First-principles data

Compound & System & Method & Remark & Result \\
\hline
amorphous SiO$_{2}$ film surface with an areal OH density of 4.1/nm² & reaction O-[C3H9Si]* + MoOCl4 → O-MoCl4(O[C3H9Si])* at a full inhibitor layer of (dimethylamino)trimethylsilane (bound by SiMe3(NMe2) + H* → SiC3H9* + C2H7N; 2.8 per nm²), 1.45 nm² periodic slab, gas held at 10 Pa & transition-state theory on r2SCAN+rVV10 & not checked against measurements; one patch of a glass that a learned potential made; the slab has a lower form; with estimated vibrations & Arrhenius activation energy of the reaction from the adsorbed state (400 °C) 1.80 eV; log10 of the prefactor of the reaction from the adsorbed state in s⁻¹ (400 °C) 11.7; log10 of the rate constant of the reaction from the adsorbed state in s⁻¹ (400 °C) -1.8; log10 of the reverse rate constant in s⁻¹ (400 °C) 1.7; log10 of the forward rate per site in s⁻¹, ignoring the reverse reaction (400 °C) -11.7 \\
clean Ru(0001) & reaction [C5H7O2]* + MoCl5 → Cl* + [C5H7O2]MoCl4* at a full inhibitor layer of acetylacetone (enol) (bound by Hacac → C5H7O2* + ½ H2; 2.5 per nm²), 1.57 nm² periodic slab, gas held at 10 Pa & transition-state theory on rev-vdW-DF2//r2SCAN+rVV10 & not checked against measurements; from a constrained structure, not a true saddle; the adsorbed precursor is ionized, so this holds only at about one per cell; the top may be a constrained point on the way into the layer; with estimated vibrations & Arrhenius activation energy of the reaction from the adsorbed state (400 °C) 0.61 eV; log10 of the rate constant of the reaction from the adsorbed state in s⁻¹ (400 °C) 7.6; log10 of the forward rate per site in s⁻¹, ignoring the reverse reaction (400 °C) 4.1 \\